{"compound": "Ta9O25As", "space_group": "I-4", "method": "an optimally tuned hybrid (PBE-based, with a spin-orbit correction)", "calculated lowest direct band gap minus fundamental band gap from the optimally tuned hybrid [eV]": 0.03}
{"compound": "CuPd2Fe3Sb3", "space_group": "Cmme", "method": "r2SCAN", "magnetic moment [μ_B/atom]": 0.9}
{"compound": "Th3N2S2F2", "space_group": "I4mm", "method": "vdW-DF3-opt2", "D_calc [g/cm3]": 8.60, "energy relative to competing phases [meV atom⁻¹]": 52}
{"compound": "Sr4NaN2I3", "space_group": "R-3m", "system": "Te_I", "method": "r2SCAN+rVV10", "room-temperature spectral width of the acceptor emission [eV]": 0.33, "defect Huang-Rhys factor S": 12.4}
{"compound": "WTi2B6", "space_group": "R-3m", "method": "r2SCAN", "formation energy from the elements [eV/atom]": -0.8}
{"compound": "NbBrCl", "space_group": "F-43m", "method": "HSE06+D3", "magnetic moment [μ_B/atom]": 0.0}
{"compound": "N-(trimethylsilyl)methylamine (240 °C)", "method": "Our DFT code (PBE-D3)", "transition-state energy on oxide [eV]": 0.29, "reaction energy on the oxide surface [eV]": -0.71, "log10 of the oxide selectivity": 8.02}
{"compound": "Ga4Nb5", "space_group": "P6_3/mcm", "system": "(11-20)-oriented surface", "method": "r2SCAN", "work function [eV]": 4.2}
{"compound": "WS2–MoS2 alloy (20% MoS2) doped with Ta to 10^20.56 cm⁻³, grown at 1100 °C, anion share 0.6 and a hydrogen partial pressure of 10^−4 bar, with a post-growth anneal at 675 °C", "method": "HSE06 defect energies with mass action", "remark": "hydrogen from H2 or its compound with the anion, whichever gives it the lower chemical potential; in holes, at the solubility limit", "log10 of the doping limit in cm⁻³": 20.75}
{"compound": "10^18.8 cm⁻³ Tl-doped SnS from growth at 300 °C and anion share 0.7", "method": "VASP (PBEsol with hybrid band edges)", "log₁₀(p/cm⁻³)": 18.80, "thermal ionisation energy of the acceptor [eV]": 0.00175, "base-10 logarithm of the compensating charge per cubic centimeter": 12.07, "log10 of the solid solubility limit in atoms/cm³": 19.80, "thermodynamic supersaturation [eV]": -0.251}
{"compound": "ZnPbF6", "space_group": "R-3", "method": "HSE06", "calculated direct band gap [eV]": 3.92}
{"compound": "silicon grown at 850 °C under a hydrogen partial pressure of 10^−3.5 bar with zinc and tin concentrations of 10^16 and 10^18.1 cm⁻³ respectively", "method": "VASP (PBEsol with hybrid band edges)", "log₁₀(p/cm⁻³)": 15.75, "thermal ionisation energy of the acceptor [eV]": 0.112, "log10 of the solid solubility limit in atoms/cm³": 15.14, "thermodynamic supersaturation [eV]": 0.171}
{"compound": "CsCl-type MoTa", "method": "r2SCAN+rVV10", "formation energy from the elements [eV/atom]": -0.2}
{"compound": "Ga2SiO5", "space_group": "P-1", "method": "PBEsol", "formation energy from the elements [eV/atom]": -2.3}
{"compound": "Ir2CsB2", "space_group": "I4/mmm", "method": "r2SCAN+rVV10", "volume [A^3/atom]": 20}
{"compound": "BaTh3Si4", "space_group": "Pmmn", "method": "PBE", "D_calc [g/cm3]": 7.09, "energy relative to competing phases [meV atom⁻¹]": 25, "E_coh [eV/atom]": 5.48, "electronic DOS g(E_F) [per eV per atom]": 0.75}
{"compound": "2.5% compressively strained, H/H-terminated Ge2Si1Ge3 slab with a 2D electron density of 1.5×10¹³ cm⁻²", "method": "r2SCAN", "Stark shift of E_g [meV]": -115}
{"compound": "AlCsSiO4", "space_group": "F-43m", "method": "r2SCAN", "magnetic moment [μ_B/atom]": 0.0}
{"compound": "rhombohedral AlSmO3", "measured": "AlSmO3 (perovskite, Pnma): formation enthalpy = -1790 kJ/mol (298 K)", "method": "r2SCAN", "formation energy from the elements [eV/atom]": -3.6}
{"compound": "Ni2ScTb2", "space_group": "C2/m", "method": "r2SCAN", "remark": "4f moments left out", "magnetic moment [μ_B/atom]": 0.0}
{"compound": "NbTaO2N2", "space_group": "P-1", "method": "r2SCAN", "high-frequency dielectric constant ε_∞ (r2SCAN)": 8.67}
{"compound": "Al8Mn4Sc", "space_group": "I4/mmm", "method": "r2SCAN", "calculated electronic band gap [eV]": 0.0}
{"compound": "PtInCl7", "space_group": "C222", "method": "r2SCAN+rVV10", "formation energy from the elements [eV/atom]": -1.0}
{"compound": "beryllium-doped GaAs with a dopant concentration of 10^19.6 cm⁻³, annealed at 725 °C after growth at 900 °C, an anion share of 0.5 and a hydrogen partial pressure of 10^−1 bar", "method": "VASP (PBEsol)", "log₁₀(p/cm⁻³)": 19.60, "log10 of the solid solubility limit in atoms/cm³": 20.77, "thermodynamic supersaturation [eV]": -0.667}